Simulation summary

When Ti2TaMo5 [I4/mmm] is calculated with DFT (r2SCAN), the DOS within ~0.4 eV of EF is 1.038 states/eV per atom.

We ran DFT-LDA on Y6Cu4AgAu [I4/mmm] and found that its DOS within ~0.4 eV of EF is 0.734 states/eV per atom.

When CsMnC3N3 [Fm-3m] (uniaxially strained by -0.75% along [111]) is calculated with WC, the DOS within ~0.4 eV of EF is 0.227 states/eV per atom, the spin polarisation near the Fermi level is -92.71 % and the largest local magnetic moment (spin contribution) is 1.399 Bohr magnetons.

When CoPtSe4 [P1] is calculated with rVV10, the DOS within ~0.4 eV of EF is 0.494 states/eV per atom and the energy relative to the P2/m ordering is -0.107 meV atom⁻¹.